Relaxed structures from a DFT study of Al(C2H5)Cp adsorbed on Al/Cu-terminated η2-CuAl(001) (axes b < c < a)

They can include metastable forms and reference structures, such as a clean host or a free molecule. Learned potentials proposed many of the starting structures, and made any amorphous part.

A slab (Al61C7Cu55H10), relaxed in rev-vdW-DF2 with the first 80 atoms held:
133
Lattice="11.861 0 0 -5.7262 10.3872 0 0 0 30" pbc="T T F"
Al 3.222 1.439 6
Cu 5.719 1.651 6.026
Al -0.295 3.516 6
Cu 2.202 3.728 6.026
Al 8.048 5.594 6
Cu -1.315 5.806 6.026
Al 4.531 7.671 6
Cu 7.028 7.883 6.026
Al 1.013 9.749 6
Cu 3.511 9.961 6.026
Al 8.217 1.863 6.053
Al 4.699 3.94 6.053
Al 1.182 6.018 6.053
Al -2.335 8.095 6.053
Al 6.008 10.173 6.053
Cu 1.074 1.818 7.314
Cu 9.417 3.895 7.314
Cu 5.9 5.973 7.314
Cu 2.382 8.05 7.314
Cu -1.135 10.128 7.314
Cu 10.333 1.429 7.399
Cu 6.815 3.507 7.399
Cu 3.298 5.584 7.399
Cu -0.219 7.662 7.399
Cu -3.737 9.739 7.399
Al 5.745 1.694 8.638
Al 2.228 3.772 8.638
Al -1.29 5.849 8.638
Al 7.054 7.926 8.638
Al 3.536 10.004 8.638
Al 2.954 0.985 8.86
Al -0.563 3.063 8.86
Al 7.78 5.14 8.86
Al 4.263 7.217 8.86
Al 0.745 9.295 8.86
Al 0.163 0.276 9.083
Al 8.507 2.353 9.083
Al 4.989 4.431 9.083
Al 1.472 6.508 9.083
Al -2.046 8.586 9.083
Cu 7.436 0.541 10.321
Cu 3.919 2.618 10.321
Cu 0.401 4.696 10.321
Cu -3.116 6.773 10.321
Cu 5.227 8.851 10.321
Cu 4.834 0.152 10.406
Cu 1.317 2.229 10.406
Cu -2.201 4.307 10.406
Cu 6.143 6.384 10.406
Cu 2.625 8.462 10.406
Al 9.552 0.107 11.668
Cu 0.189 0.319 11.694
Al 2.686 0.531 11.72
Al 6.035 2.185 11.668
Cu 8.532 2.397 11.694
Al -0.832 2.608 11.72
Al 2.517 4.262 11.668
Cu 5.015 4.474 11.694
Al 7.512 4.686 11.72
Al -1 6.34 11.668
Cu 1.497 6.551 11.694
Al 3.995 6.763 11.72
Al -4.518 8.417 11.668
Cu -2.02 8.629 11.694
Al 0.477 8.841 11.72
Cu 7.404 0.486 12.982
Cu 3.886 2.564 12.982
Cu 0.369 4.641 12.982
Cu -3.148 6.718 12.982
Cu 5.195 8.796 12.982
Cu 4.802 0.097 13.067
Cu 1.284 2.175 13.067
Cu -2.233 4.252 13.067
Cu 6.111 6.33 13.067
Cu 2.593 8.407 13.067
Al 0.214 0.362 14.305
Al 8.557 2.44 14.305
Al 5.04 4.517 14.305
Al 1.523 6.595 14.305
Al -1.995 8.672 14.305
Al 5.801 1.768 14.534
Al 2.261 3.827 14.526
Al -1.253 5.932 14.534
Al 7.105 7.937 14.589
Al 3.519 10.052 14.593
Al 2.984 1.04 14.743
Al -0.529 3.114 14.743
Al 4.261 7.21 14.65
Al 7.845 5.167 14.757
Al 0.736 9.367 14.757
Cu 10.292 1.289 16.032
Cu 3.206 5.425 16.013
Cu 5.461 9.245 15.995
Cu -3.839 9.636 16.029
Cu 6.729 3.387 16.076
Cu -0.286 7.53 16.076
Cu 4.179 3.065 16.193
Cu 0.666 5.139 16.19
Cu 7.758 0.983 16.256
Cu -2.885 7.267 16.252
Cu 4.358 7.383 17.049
Al 8.938 3.093 17.095
Al 1.929 7.26 17.141
Al -1.609 9.319 17.101
Cu 3.033 1.121 17.233
Cu -0.483 3.198 17.233
Al 5.417 5.18 17.18
Al 5.532 1.302 17.3
Al 1.943 3.29 17.263
Cu 7.837 5.371 17.258
Al -1.532 5.473 17.3
Cu 0.916 9.46 17.26
Al 0.47 0.795 17.506
Al 6.826 7.782 17.639
Al 3.522 9.726 17.645
Al 4.035 6.789 19.241
C 6.063 10.259 19.225
C 6.641 8.826 19.447
C 4.53 10.08 19.455
H 9.759 0.585 19.869
H 1.082 5.782 19.896
H -4.203 8.822 19.871
H 0.316 0.521 20.041
H 3.282 4.603 20.324
C 5.64 8.193 20.343
C 4.455 8.905 20.351
C 3.154 5.661 20.615
C 1.659 5.968 20.817
H 5.854 7.331 20.986
H 3.592 8.672 20.986
H 1.485 7.019 21.099
H 1.214 5.34 21.607
H 3.699 5.776 21.57

A slab (Al61C7Cu55H10), relaxed in rev-vdW-DF2 with the first 80 atoms held:
133
Lattice="11.861 0 0 -5.7262 10.3872 0 0 0 30" pbc="T T F"
Al 3.222 1.439 6
Cu 5.719 1.651 6.026
Al -0.295 3.516 6
Cu 2.202 3.728 6.026
Al 8.048 5.594 6
Cu -1.315 5.806 6.026
Al 4.531 7.671 6
Cu 7.028 7.883 6.026
Al 1.013 9.749 6
Cu 3.511 9.961 6.026
Al 8.217 1.863 6.053
Al 4.699 3.94 6.053
Al 1.182 6.018 6.053
Al -2.335 8.095 6.053
Al 6.008 10.173 6.053
Cu 1.074 1.818 7.314
Cu 9.417 3.895 7.314
Cu 5.9 5.973 7.314
Cu 2.382 8.05 7.314
Cu -1.135 10.128 7.314
Cu 10.333 1.429 7.399
Cu 6.815 3.507 7.399
Cu 3.298 5.584 7.399
Cu -0.219 7.662 7.399
Cu -3.737 9.739 7.399
Al 5.745 1.694 8.638
Al 2.228 3.772 8.638
Al -1.29 5.849 8.638
Al 7.054 7.926 8.638
Al 3.536 10.004 8.638
Al 2.954 0.985 8.86
Al -0.563 3.063 8.86
Al 7.78 5.14 8.86
Al 4.263 7.217 8.86
Al 0.745 9.295 8.86
Al 0.163 0.276 9.083
Al 8.507 2.353 9.083
Al 4.989 4.431 9.083
Al 1.472 6.508 9.083
Al -2.046 8.586 9.083
Cu 7.436 0.541 10.321
Cu 3.919 2.618 10.321
Cu 0.401 4.696 10.321
Cu -3.116 6.773 10.321
Cu 5.227 8.851 10.321
Cu 4.834 0.152 10.406
Cu 1.317 2.229 10.406
Cu -2.201 4.307 10.406
Cu 6.143 6.384 10.406
Cu 2.625 8.462 10.406
Al 9.552 0.107 11.668
Cu 0.189 0.319 11.694
Al 2.686 0.531 11.72
Al 6.035 2.185 11.668
Cu 8.532 2.397 11.694
Al -0.832 2.608 11.72
Al 2.517 4.262 11.668
Cu 5.015 4.474 11.694
Al 7.512 4.686 11.72
Al -1 6.34 11.668
Cu 1.497 6.551 11.694
Al 3.995 6.763 11.72
Al -4.518 8.417 11.668
Cu -2.02 8.629 11.694
Al 0.477 8.841 11.72
Cu 7.404 0.486 12.982
Cu 3.886 2.564 12.982
Cu 0.369 4.641 12.982
Cu -3.148 6.718 12.982
Cu 5.195 8.796 12.982
Cu 4.802 0.097 13.067
Cu 1.284 2.175 13.067
Cu -2.233 4.252 13.067
Cu 6.111 6.33 13.067
Cu 2.593 8.407 13.067
Al 0.214 0.362 14.305
Al 8.557 2.44 14.305
Al 5.04 4.517 14.305
Al 1.523 6.595 14.305
Al -1.995 8.672 14.305
Al 5.781 1.756 14.537
Al 2.275 3.839 14.534
Al -1.229 5.908 14.529
Al 3.58 10.065 14.54
Al 7.064 7.995 14.551
Al 4.269 7.274 14.739
Al 2.988 1.041 14.766
Al -0.526 3.122 14.763
Al 7.825 5.187 14.769
Al 0.774 9.35 14.764
Cu 10.259 1.294 16.066
Cu 6.738 3.373 16.052
Cu 3.23 5.444 16.078
Cu -2.875 7.214 16.112
Cu -0.299 7.52 16.088
Cu -3.813 9.595 16.08
Cu 7.707 0.982 16.187
Cu 4.199 3.072 16.208
Cu 0.673 5.145 16.185
Cu 5.524 9.289 16.213
Al 0.607 1.035 17.085
Al 8.947 3.095 17.086
Al 5.45 5.189 17.135
Al 1.926 7.245 17.105
Al -1.603 9.323 17.09
Cu 4.392 7.38 17.234
Cu 3.059 1.15 17.273
Al 5.533 1.314 17.323
Cu -0.472 3.248 17.269
Al 2.011 3.4 17.318
Cu 7.877 5.325 17.279
Cu 0.857 9.455 17.273
Al 3.338 9.62 17.322
Al -1.498 5.508 17.357
Al 6.893 7.588 17.535
H -5.029 9.27 19.334
Al 8.193 5.097 19.561
C 7.175 8.308 19.721
H -2.464 8.608 19.798
H 6.828 2.287 19.886
C -3.339 8.032 20.096
H 9.263 2.873 20.306
H 5.252 7.316 20.323
C 6.338 7.356 20.388
C 8.456 3.501 20.723
C 7.17 2.667 20.864
C -3.326 6.894 20.915
C 7.152 6.472 21.101
H 6.336 3.253 21.286
H 7.31 1.789 21.515
H -2.463 6.511 21.461
H 8.812 3.823 21.719
H 6.808 5.694 21.782

A slab (Al61C7Cu55H10), relaxed in rev-vdW-DF2 with the first 80 atoms held:
133
Lattice="11.861 0 0 -5.7262 10.3872 0 0 0 30" pbc="T T F"
Al 3.222 1.439 6
Cu 5.719 1.651 6.026
Al -0.295 3.516 6
Cu 2.202 3.728 6.026
Al 8.048 5.594 6
Cu -1.315 5.806 6.026
Al 4.531 7.671 6
Cu 7.028 7.883 6.026
Al 1.013 9.749 6
Cu 3.511 9.961 6.026
Al 8.217 1.863 6.053
Al 4.699 3.94 6.053
Al 1.182 6.018 6.053
Al -2.335 8.095 6.053
Al 6.008 10.173 6.053
Cu 1.074 1.818 7.314
Cu 9.417 3.895 7.314
Cu 5.9 5.973 7.314
Cu 2.382 8.05 7.314
Cu -1.135 10.128 7.314
Cu 10.333 1.429 7.399
Cu 6.815 3.507 7.399
Cu 3.298 5.584 7.399
Cu -0.219 7.662 7.399
Cu -3.737 9.739 7.399
Al 5.745 1.694 8.638
Al 2.228 3.772 8.638
Al -1.29 5.849 8.638
Al 7.054 7.926 8.638
Al 3.536 10.004 8.638
Al 2.954 0.985 8.86
Al -0.563 3.063 8.86
Al 7.78 5.14 8.86
Al 4.263 7.217 8.86
Al 0.745 9.295 8.86
Al 0.163 0.276 9.083
Al 8.507 2.353 9.083
Al 4.989 4.431 9.083
Al 1.472 6.508 9.083
Al -2.046 8.586 9.083
Cu 7.436 0.541 10.321
Cu 3.919 2.618 10.321
Cu 0.401 4.696 10.321
Cu -3.116 6.773 10.321
Cu 5.227 8.851 10.321
Cu 4.834 0.152 10.406
Cu 1.317 2.229 10.406
Cu -2.201 4.307 10.406
Cu 6.143 6.384 10.406
Cu 2.625 8.462 10.406
Al 9.552 0.107 11.668
Cu 0.189 0.319 11.694
Al 2.686 0.531 11.72
Al 6.035 2.185 11.668
Cu 8.532 2.397 11.694
Al -0.832 2.608 11.72
Al 2.517 4.262 11.668
Cu 5.015 4.474 11.694
Al 7.512 4.686 11.72
Al -1 6.34 11.668
Cu 1.497 6.551 11.694
Al 3.995 6.763 11.72
Al -4.518 8.417 11.668
Cu -2.02 8.629 11.694
Al 0.477 8.841 11.72
Cu 7.404 0.486 12.982
Cu 3.886 2.564 12.982
Cu 0.369 4.641 12.982
Cu -3.148 6.718 12.982
Cu 5.195 8.796 12.982
Cu 4.802 0.097 13.067
Cu 1.284 2.175 13.067
Cu -2.233 4.252 13.067
Cu 6.111 6.33 13.067
Cu 2.593 8.407 13.067
Al 0.214 0.362 14.305
Al 8.557 2.44 14.305
Al 5.04 4.517 14.305
Al 1.523 6.595 14.305
Al -1.995 8.672 14.305
Al 5.776 1.765 14.52
Al 7.085 8.008 14.52
Al 3.575 10.074 14.515
Al 2.258 3.772 14.591
Al -1.264 5.912 14.563
Al 3.01 1.012 14.729
Al -0.565 3.087 14.713
Al 7.792 5.188 14.747
Al 4.29 7.272 14.711
Al 0.774 9.335 14.783
Cu 3.224 5.469 15.966
Cu 10.229 1.276 16.064
Cu 6.729 3.35 16.06
Cu 0.653 5.094 16.069
Cu -2.863 7.218 16.15
Cu -3.822 9.616 16.061
Cu 7.655 0.923 16.173
Cu 4.167 3.087 16.18
Cu -0.284 7.505 16.156
Cu 5.484 9.319 16.176
Al 0.601 1.054 17.116
Al 8.92 3.058 17.11
Al 5.387 5.132 17.109
Cu 3 1.239 17.211
Cu -0.481 3.217 17.187
Cu 7.853 5.283 17.231
Cu 4.395 7.362 17.177
Al 5.474 1.276 17.291
Al 6.829 7.548 17.275
Al -1.748 9.352 17.316
Cu 0.797 9.368 17.347
Al 3.241 9.513 17.254
Al -1.515 5.442 17.351
Al 1.957 6.973 17.519
Al 2.076 3.611 17.603
Al -0.56 7.535 18.74
H -2.509 9.707 19.312
C 2.036 4.576 19.434
C 1.877 6.121 19.386
C -1.957 8.8 19.642
H -3.683 7.451 19.737
H 2.965 4.243 19.935
H 2.718 6.622 19.896
C 0.809 4.115 20.134
C 0.532 6.454 20.082
H -1.201 9.24 20.325
H 0.604 3.063 20.352
C -2.938 7.904 20.413
C -0.025 5.13 20.461
H -2.423 7.07 20.915
H 0.635 7.137 20.948
H -0.991 4.997 20.955
H -3.484 8.47 21.185

A slab (Al61C7Cu55H10), relaxed in rev-vdW-DF2 with the first 80 atoms held:
133
Lattice="11.861 0 0 -5.7262 10.3872 0 0 0 30" pbc="T T F"
Al 3.222 1.439 6
Cu 5.719 1.651 6.026
Al -0.295 3.516 6
Cu 2.202 3.728 6.026
Al 8.048 5.594 6
Cu -1.315 5.806 6.026
Al 4.531 7.671 6
Cu 7.028 7.883 6.026
Al 1.013 9.749 6
Cu 3.511 9.961 6.026
Al 8.217 1.863 6.053
Al 4.699 3.94 6.053
Al 1.182 6.018 6.053
Al -2.335 8.095 6.053
Al 6.008 10.173 6.053
Cu 1.074 1.818 7.314
Cu 9.417 3.895 7.314
Cu 5.9 5.973 7.314
Cu 2.382 8.05 7.314
Cu -1.135 10.128 7.314
Cu 10.333 1.429 7.399
Cu 6.815 3.507 7.399
Cu 3.298 5.584 7.399
Cu -0.219 7.662 7.399
Cu -3.737 9.739 7.399
Al 5.745 1.694 8.638
Al 2.228 3.772 8.638
Al -1.29 5.849 8.638
Al 7.054 7.926 8.638
Al 3.536 10.004 8.638
Al 2.954 0.985 8.86
Al -0.563 3.063 8.86
Al 7.78 5.14 8.86
Al 4.263 7.217 8.86
Al 0.745 9.295 8.86
Al 0.163 0.276 9.083
Al 8.507 2.353 9.083
Al 4.989 4.431 9.083
Al 1.472 6.508 9.083
Al -2.046 8.586 9.083
Cu 7.436 0.541 10.321
Cu 3.919 2.618 10.321
Cu 0.401 4.696 10.321
Cu -3.116 6.773 10.321
Cu 5.227 8.851 10.321
Cu 4.834 0.152 10.406
Cu 1.317 2.229 10.406
Cu -2.201 4.307 10.406
Cu 6.143 6.384 10.406
Cu 2.625 8.462 10.406
Al 9.552 0.107 11.668
Cu 0.189 0.319 11.694
Al 2.686 0.531 11.72
Al 6.035 2.185 11.668
Cu 8.532 2.397 11.694
Al -0.832 2.608 11.72
Al 2.517 4.262 11.668
Cu 5.015 4.474 11.694
Al 7.512 4.686 11.72
Al -1 6.34 11.668
Cu 1.497 6.551 11.694
Al 3.995 6.763 11.72
Al -4.518 8.417 11.668
Cu -2.02 8.629 11.694
Al 0.477 8.841 11.72
Cu 7.404 0.486 12.982
Cu 3.886 2.564 12.982
Cu 0.369 4.641 12.982
Cu -3.148 6.718 12.982
Cu 5.195 8.796 12.982
Cu 4.802 0.097 13.067
Cu 1.284 2.175 13.067
Cu -2.233 4.252 13.067
Cu 6.111 6.33 13.067
Cu 2.593 8.407 13.067
Al 0.214 0.362 14.305
Al 8.557 2.44 14.305
Al 5.04 4.517 14.305
Al 1.523 6.595 14.305
Al -1.995 8.672 14.305
Al 5.78 1.755 14.538
Al 2.275 3.839 14.534
Al -1.23 5.906 14.532
Al 3.58 10.065 14.54
Al 7.064 7.995 14.551
Al 4.268 7.274 14.739
Al 2.988 1.041 14.766
Al -0.525 3.121 14.762
Al 7.825 5.188 14.771
Al 0.774 9.35 14.764
Cu 10.258 1.295 16.067
Cu 6.738 3.373 16.053
Cu 3.229 5.444 16.078
Cu -2.875 7.214 16.11
Cu -0.299 7.521 16.086
Cu -3.814 9.596 16.081
Cu 7.706 0.982 16.186
Cu 4.199 3.073 16.208
Cu 0.673 5.146 16.183
Cu 5.523 9.289 16.211
Al 0.606 1.036 17.084
Al 8.947 3.099 17.085
Al 5.45 5.19 17.135
Al 1.925 7.245 17.106
Al -1.603 9.323 17.089
Cu 4.39 7.381 17.232
Cu 3.059 1.151 17.272
Al 5.533 1.315 17.324
Cu -0.472 3.25 17.267
Al 2.01 3.401 17.318
Cu 7.877 5.327 17.282
Cu 0.856 9.456 17.273
Al 3.338 9.621 17.322
Al -1.492 5.515 17.367
Al 6.892 7.59 17.535
H -5.076 9.272 19.332
Al 8.263 5.126 19.559
C 7.152 8.317 19.716
H -2.495 8.669 19.788
H 7.039 2.242 19.873
C -3.356 8.072 20.087
H 9.425 2.966 20.349
H 5.252 7.284 20.325
C 6.337 7.348 20.387
C 8.575 3.552 20.74
C 7.331 2.653 20.855
C -3.315 6.934 20.905
C 7.173 6.483 21.097
H 6.455 3.2 21.243
H 7.498 1.793 21.523
H -2.443 6.574 21.453
H 8.886 3.901 21.742
H 6.849 5.694 21.776

A slab (Al61C7Cu55H10), relaxed in rev-vdW-DF2 with the first 80 atoms held:
133
Lattice="11.861 0 0 -5.7262 10.3872 0 0 0 30" pbc="T T F"
Al 3.222 1.439 6
Cu 5.719 1.651 6.026
Al -0.295 3.516 6
Cu 2.202 3.728 6.026
Al 8.048 5.594 6
Cu -1.315 5.806 6.026
Al 4.531 7.671 6
Cu 7.028 7.883 6.026
Al 1.013 9.749 6
Cu 3.511 9.961 6.026
Al 8.217 1.863 6.053
Al 4.699 3.94 6.053
Al 1.182 6.018 6.053
Al -2.335 8.095 6.053
Al 6.008 10.173 6.053
Cu 1.074 1.818 7.314
Cu 9.417 3.895 7.314
Cu 5.9 5.973 7.314
Cu 2.382 8.05 7.314
Cu -1.135 10.128 7.314
Cu 10.333 1.429 7.399
Cu 6.815 3.507 7.399
Cu 3.298 5.584 7.399
Cu -0.219 7.662 7.399
Cu -3.737 9.739 7.399
Al 5.745 1.694 8.638
Al 2.228 3.772 8.638
Al -1.29 5.849 8.638
Al 7.054 7.926 8.638
Al 3.536 10.004 8.638
Al 2.954 0.985 8.86
Al -0.563 3.063 8.86
Al 7.78 5.14 8.86
Al 4.263 7.217 8.86
Al 0.745 9.295 8.86
Al 0.163 0.276 9.083
Al 8.507 2.353 9.083
Al 4.989 4.431 9.083
Al 1.472 6.508 9.083
Al -2.046 8.586 9.083
Cu 7.436 0.541 10.321
Cu 3.919 2.618 10.321
Cu 0.401 4.696 10.321
Cu -3.116 6.773 10.321
Cu 5.227 8.851 10.321
Cu 4.834 0.152 10.406
Cu 1.317 2.229 10.406
Cu -2.201 4.307 10.406
Cu 6.143 6.384 10.406
Cu 2.625 8.462 10.406
Al 9.552 0.107 11.668
Cu 0.189 0.319 11.694
Al 2.686 0.531 11.72
Al 6.035 2.185 11.668
Cu 8.532 2.397 11.694
Al -0.832 2.608 11.72
Al 2.517 4.262 11.668
Cu 5.015 4.474 11.694
Al 7.512 4.686 11.72
Al -1 6.34 11.668
Cu 1.497 6.551 11.694
Al 3.995 6.763 11.72
Al -4.518 8.417 11.668
Cu -2.02 8.629 11.694
Al 0.477 8.841 11.72
Cu 7.404 0.486 12.982
Cu 3.886 2.564 12.982
Cu 0.369 4.641 12.982
Cu -3.148 6.718 12.982
Cu 5.195 8.796 12.982
Cu 4.802 0.097 13.067
Cu 1.284 2.175 13.067
Cu -2.233 4.252 13.067
Cu 6.111 6.33 13.067
Cu 2.593 8.407 13.067
Al 0.214 0.362 14.305
Al 8.557 2.44 14.305
Al 5.04 4.517 14.305
Al 1.523 6.595 14.305
Al -1.995 8.672 14.305
Al 5.808 1.757 14.525
Al 2.241 3.84 14.549
Al -1.245 5.912 14.536
Al 7.088 7.987 14.542
Al 3.582 10.071 14.534
Al -0.558 3.119 14.736
Al 3.001 1.036 14.786
Al 7.809 5.195 14.765
Al 4.296 7.274 14.765
Al 0.782 9.354 14.757
Cu 10.265 1.289 16.077
Cu 4.16 3.057 16.127
Cu 6.735 3.366 16.09
Cu 3.224 5.441 16.076
Cu -0.294 7.528 16.063
Cu -3.813 9.606 16.055
Cu 7.709 0.994 16.185
Cu 0.698 5.135 16.206
Cu -2.846 7.214 16.181
Cu 5.509 9.305 16.208
Al 0.624 1.035 17.133
Al 8.962 3.092 17.104
Al 5.435 5.173 17.086
Al 1.916 7.271 17.076
Al -1.603 9.33 17.086
Cu -0.433 3.226 17.228
Cu 3.055 1.165 17.317
Cu 7.893 5.304 17.274
Al -1.486 5.465 17.315
Cu 4.369 7.384 17.272
Al 6.847 7.553 17.335
Cu 0.842 9.482 17.259
Al 3.321 9.634 17.317
Al 5.536 1.347 17.351
Al 2.065 3.438 17.533
H 2.023 5.177 19.276
H -2.109 8.144 19.509
Al 3.214 0.971 19.62
C 2.335 4.217 19.693
H 4.564 4.456 19.789
C 3.669 3.914 20.094
H -0.559 8.771 20.11
H 0.377 3.297 20.294
C 1.463 3.307 20.372
C -1.604 8.572 20.396
C 3.64 2.801 20.942
C -2.314 9.836 20.892
C 2.244 2.421 21.12
H -1.592 7.77 21.153
H -3.348 9.581 21.2
H 4.487 2.401 21.5
H 1.87 1.678 21.824
H -1.824 10.213 21.808
